amorphous InZnO_x (In/Zn = 2/1), O atom (of those within 4 Å) whose 1s level changes most at an O vacancy holding one H (charge +1) by r²SCAN (remark: such values missed their lab check; a learned potential made the glass; some sites aren't minima in HSE06; some sites include a lasting rearrangement of the glass) -> size of the quadrupole coupling C_Q of ¹⁷O (mean over the 7 sites where it's bonded to 4 In) 2.16 MHz